Simulation summary

When the sodium cadmium selenide Na<sub>2</sub>CdSe<sub>2</sub> (Ibam) is calculated with r2SCAN+rVV10, the formation energy is -1.04 eV per atom.
We ran SCAN on K4Ta2Se9 (Pc) and found that its volume is 34.0 Å³ per atom.
We ran r2SCAN+rVV10 on Cd4TeS7 (R3) and found that its shear modulus is 24 GPa and its Young's modulus is 64 GPa.
We ran r²SCAN on the zirconium bismuth nitride Zr<sub>3</sub>Bi<sub>2</sub>N<sub>2</sub> (R-3m) and found that its volume is 19.4 Å³ per atom.
We ran r²SCAN on CdZn<sub>36</sub>Mn<sub>2</sub>PtTe<sub>40</sub> (P1) and found that its magnetic moment is 0.00 μB per atom.
We ran the study of adsorption in HSE06 (starting from r2SCAN's structures) on a (100) slab of manganese gallium oxide MnGaO<sub>3</sub> (P-1) (slab: large) and found that its adsorption energy of OH by HSE06 is 1.52 eV.
When the beryllium indium iodide BeInI<sub>3</sub> (Pmma) is calculated with r2SCAN+rVV10, the magnetic moment is 0.00 μB per atom.
We ran r2SCAN+rVV10 on Er6NiI10 (P-1) and found that its density is 6.44 g/cm³ and its energy above competing phases is -14 meV/atom.